Sc4SeS3 (Cmmm), (010) surface / DFT (r2SCAN) / γ_surf 0.61 J/m²
SrCu3Sn4O12 (#204), (310) slab / DFT (r2SCAN) (remark: may be polar) / γ_surf 1.59 J/m²
Fe2Co5 (#12), (10-1) slab / DFT (r2SCAN) / γ_surf 2.75 J/m²
ZnAl2Se2S2 (#5), (100) slab / r2SCAN+rVV10 / γ_surf 0.74 J/m²
cubic Laves phase HfCo2, (211) slab / DFT (r2SCAN) / γ_surf 2.61 J/m²
ordered Mg0.25Zn0.75S (#215), (210) slab / r2SCAN+rVV10 / γ_surf 0.89 J/m²
ThNi2Al (P63/mmc), (10-12) surface, no spin / DFT (r2SCAN) / γ_surf 1.55 J/m²
MgGa2SnN4 (I-42m), (102) surface / DFT (r2SCAN) / γ_surf 1.88 J/m²